HSE run on Mg4MnPd5 in P4/mmm, (110) surface, 6.4 Å film (remark: not the ground state; doubtful) finished: density of states within about 0.2 eV of the Fermi energy = 0.417 states/eV per atom
HSE run on Al2AgCuTe4 in #82 finished: compression modulus = 46 GPa
SevenNet-0 (machine-learned potential) run on CuAsSe in Pnma, Ge substituting for As, 1 in 8 finished: substitution energy = -0.11 eV
r²SCAN run on Bi2Sn2Cs2I3Br9 in #1 (remark: doubtful: it includes the strain energy of another functional's geometry) finished: alloy formation enthalpy from the P-31c parent compounds CsSnBiBr6 and CsSnBiI6 = -1.670 meV/atom
r2SCAN+rVV10 run on V2MgO4 in #160, Al_Mg (4-fold site), 1 in 4 finished: density of states within about 0.4 eV of the Fermi energy = 0.337 states/eV per atom, spin polarization near the Fermi level = 99.96 %, net spin magnetic moment per cell = 17 Bohr magnetons, maximum site-projected spin moment = 1.802 Bohr magnetons
r2SCAN-L run on BaMg6Ag2 in P4/mmm, In substituting for Mg (site 2 of 3), 8.33% In finished: density of states within about 0.4 eV of the Fermi energy = 0.487 states/eV per atom
r2SCAN+rVV10 run on Zr4N in #64 finished: atomic volume = 19.4 Å³/atom
HSE run on BiAs3 in #166, V_As^0, 32-atom cell, As-rich (remark: doubtful: it includes the strain energy of another functional's geometry) finished: formation enthalpy = 0.98 eV
PBEsol+U run on Fe2O3 in R-3c, Te substituting for Fe, 1 in 16 finished: density of states within about 0.4 eV of the Fermi energy = 0.264 states/eV per atom, spin polarization near the Fermi level = -99.93 %, net spin magnetic moment per cell = 72 Bohr magnetons, maximum site-projected spin moment = 4.398 Bohr magnetons
r2SCAN+D3(BJ)-ATM run on CaYAgS3 in C2/m finished: calculated widest gap in the density of states around E_F = 0.940 eV, calculated energy gap between occupied and unoccupied states = 0.940 eV
GGA-PBEsol run on Sc2TeS in #194, O_i^0, 32-atom cell, from the pure elements finished: formation enthalpy = -2.63 eV
r²SCAN run on AlMo4Nb2Ti (10-10) surface in #166, 3.9 Å film finished: work function φ = 3.87 eV
GGA-PBEsol run on RbCo3O6 in C2/m, (010) surface, 16.8 Å film finished: density of states within about 0.2 eV of the Fermi energy = 0.565 states/eV per atom, spin polarization near the Fermi level = -81.91 %, maximum site-projected spin moment = 1.793 Bohr magnetons
r²SCAN run on AlPt2ScCa (100) surface in #119, 8.3 Å film finished: density of states within about 0.2 eV of the Fermi energy = 0.575 states/eV per atom
mTASK run on BiKO2 (100) surface in #15, 12.8 Å film finished: EA = 1.44 eV
r²SCAN run on In6CuSb2 (10-10) surface in #189, 20.4 Å film finished: surface energy = 0.27 J m-2